N in-diffusion at Al-terminated RuAl(100), 5.6 nitrogen adatoms per square nanometer (4 per cell), all left on the surface but the most weakly bound, which moves from its best surface site to its best buried site no deeper than 2.15 Å / rev-vdW-DF2 (remark: not checked against measurements; the saddle leads to a state with another adatom moved) / overall activation energy (no ZPE) 1.65 eV / zero-point energy correction to the barrier -0.02 eV
amorphous 3:2:1 indium-gallium-zinc oxide, In atom (neighbours O at 2.08, 2.09, 2.14 and 2.15 Å; nearest metal Ga at 3.04 Å; 1.94 Å from the defect) at an O vacancy with one H 3.3 Å away (charge 0; as H on metal; the missing O was bonded to 1 Ga and 3 Zn; the metals nearest to the vacant site are Ga at 1.7 Å, In at 1.9 Å, Zn at 2.2 Å, Ga at 3.3 Å and In at 3.8 Å) / HSE06 on r2SCAN geometries (remark: a learned potential made the glass; this form is never the stable one in HSE06) / integrated s spin density within the atom's PAW sphere 0.061 electrons / p-projected spin density integrated over the atomic PAW sphere 0.054 electrons / spin-up minus spin-down d occupation in the atom's PAW sphere 0.014 electrons
one nitrogen atom introduced into the amorphous TaC structure, one cell, lowest-energy site, 5 × Ta at 2.09, 2.10, 2.21, 2.23, 2.45 Å / r2SCAN (remark: a most stable site has a host atom moved to another place, and a lower one may have been missed; a learned potential made the glass) / Bader charge on N -1.61 e / approximate partial volume of N 1.9 Å³ / largest single-atom displacement in the host matrix (species: C) 2.02 angstrom
β-Si3N4(0001) (F: 6.0 nm⁻², NH: 6.0 nm⁻²), etch step (*N)2SiF2 + HCl(g) → (*N)SiClF2 + *NH (HCl breaking the Si-N back bond; once the site has reacted with 1 HF; the site also has a dative bond to *NH2), in-plane cell area of 1.50 nm² / HSE06-D3(BJ)//r2SCAN+rVV10 with a CCSD(T) cluster correction (remark: r2SCAN+rVV10 missed its lab check on barriers) / energy barrier from the adsorbed reactants to the transition state 2.45 eV / ΔE_TS vs. isolated reactants 2.14 eV
reaction Ru(CH2CHCHCH2)(PhEt)* → Ru(CH2CHCCH2)(PhEt)* + H* on Ru(10-15) precovered with 1.2 PhEt per nm², 1.69 nm² cell, PhEt: ethylbenzene / rev-vdW-DF2 / C–H distance in the transition state, breaking bond 1.61 angstrom / transition-state imaginary-mode wavenumber with immobile slab atoms, sign dropped 804 cm⁻¹ / net QTAIM charge on the adsorbate in the transition state -0.94 e / ZPE correction to the forward barrier -0.14 eV
gallium nitride, Ge_Ga–Ca_Ga complex, charge +1, spin 1/2, about C1 symmetry, nucleus: Ca with 4 N at 2.19 to 2.27 Å, part of the defect, 2.25 Å from the atom with the most spin / HSE06 (remark: the isotropic part lacks core polarization) / A_iso(⁴³Ca) -15.5 MHz / anisotropic ⁴³Ca hyperfine constant b (A∥ = a + 2b) -7.05 MHz
SiH3CH3 adsorbed on Si-terminated IrSi(011) (axes b < a < c) precovered with 5.1 F per nm², 1.57 nm² cell / rev-vdW-DF2 (remark: this method missed its lab check on clean surfaces; it may split as it lands) / adsorption energy ΔE_ads (exothermic negative) -0.74 eV
silicon, Sn_Si–S_Si complex, charge +1, spin 1/2, about C3v symmetry, nucleus: Si with 4 Si at 2.36 Å, 5.86 Å from the atom with the most spin, mean of 6 alike / PBEsol on HSE06 geometries (remark: probably depends on the cell's size; the isotropic part lacks core polarization) / Si-29 contact hyperfine constant -16.4 MHz / anisotropic part b of the silicon-29 hyperfine interaction (where A∥ = a + 2b) -0.41 MHz
amorphous In-Zn oxide (In:Zn = 1:3), O atom (neighbours Zn at 1.95 Å (which has 4 O), Zn at 2.12 Å (4 O), In at 2.19 Å (5 O), In at 2.35 Å (6 O); 2.2 Å from the defect) at an O vacancy (charge +2; the missing O was bonded to 1 In and 4 Zn; nearest metals Zn at 2.0 Å, Zn at 2.1 Å, Zn at 2.3 Å, In at 2.4 Å and Zn at 3.0 Å) / LAK with a full core hole on r2SCAN geometries (remark: such values missed their lab check; a learned potential made the glass; includes a lasting rearrangement of the glass) / defect-induced shift of the same atom's O K-edge onset 0.07 eV / O K-edge XANES centroid shift (same atom, with defect minus without) -0.02 eV
cubic scandium trialuminide (No. 221), L12 structure, P = 4 GPa held constant, [111] uniaxial tension, other stresses relaxed, stress and strain zeroed at the hydrostatic state / r2SCAN / transverse strain ε_[1-10] under an applied tensile strain of 1% -0.1 % / transverse strain ε_[1-10] under an applied tensile strain of 2.5% -0.4 % / transverse strain ε_[1-10] under an applied tensile strain of 5% -0.7 % / transverse strain ε_[1-10] under an applied tensile strain of 7.5% -1.0 % / transverse strain ε_[1-10] under an applied tensile strain of 10% -1.2 % / transverse strain ε_[1-10] under an applied tensile strain of 12.5% -1.3 %
cubic ordered In0.25Al0.75P (No. 215), Be_In center, chemically ordered alloy, elemental reservoirs (Δμ_i = 0 for all species) / rev-vdW-DF2 with HSE06 band edges (remark: not checked against measurements) / defect formation energy at mid-gap -0.14 eV / thermodynamically stable charge state at E_F = E_VBM + E_g/2 -1 e
diffusion of chlorine along a Σ7 (321)[-111] symmetrical tilt grain boundary in face-centered cubic iridium / PBEsol (remark: the same calculation in r2SCAN missed its lab check) / E_m of the Cl–vacancy complex on Ir sites, ∥ [-111] 2.23 eV / E_m of the Cl–vacancy complex on Ir sites, ∥ [1-45] 2.44 eV